| Crystal | Symmetry | Case | Functional | Remark | Result |
|---|---|---|---|---|---|
| AlV4C2P | P-6m2, hexagonal | (0001) face, top layer V, then C | r²SCAN | - | electron work function 4.52 eV |
| hafnium trisulfide | Cmcm, orthorhombic | P incorporated on the S sublattice, Wyckoff site 8g, x = 0.2, y = 0.91, z = 0.25, growth conditions minimizing the defect's E_form | r²SCAN+rVV10 with HSE06 band edges | further charges may be stable | ΔEf(q = +3) with the Fermi energy at the VBM 1.05 eV; ΔEf(q = +2) with the Fermi energy at the VBM 1.32 eV; ΔEf(q = +1) with the Fermi energy at the VBM 1.48 eV; ΔEf(q = 0) with the Fermi energy at the VBM 2.15 eV; ΔEf(q = -1) with the Fermi energy at the VBM 3.28 eV |
| AlAgSeS | Cc, monoclinic | (11-1) face, top layer S, then Al, from the bulk band edges | r²SCAN | - | ionisation energy 6.23 eV |
| MgP2O6 | C2/c | Cl on O's site, site 8f at 0.03 0.38 0.4 | HSE | - | (1+/1-) thermodynamic transition level above the valence band edge 5.08 eV; (1+/1-) thermodynamic transition level below the conduction band edge 2.66 eV |
| Heusler Au2ZrIn | Fm-3m | (100) surface, ending in 2 Au over ZrIn | r²SCAN | - | electron work function 4.81 eV |
| wurtzite-derived Mg2SbN3 | Cmc21 | N vacancy, site 8b at 0.16 0.17 0.39 | DD-RSH-CAM | further charges may be stable | (2+/1+) thermodynamic transition level above the valence band edge 0.35 eV; (2+/1+) thermodynamic transition level below the conduction band edge 2.98 eV; (1+/0) thermodynamic transition level above the valence band edge 3.28 eV; (1+/0) thermodynamic transition level below the conduction band edge 0.04 eV |
| AuBiOTe | P4/nmm, tetragonal | (111) face, top layer half a plane of Au, then Bi, from the bulk band edges | HSE | - | conduction band minimum below the vacuum level 4.37 eV |
| double perovskite SmSr2SbO6 | - | interstitial H atom, at the allowed chemical potentials that minimize its formation energy | r²SCAN with HSE06 band edges | further charges may be stable | ΔEf(q = +1) with the Fermi energy at the VBM -1.83 eV; ΔEf(q = -1) with the Fermi energy at the VBM 6.51 eV |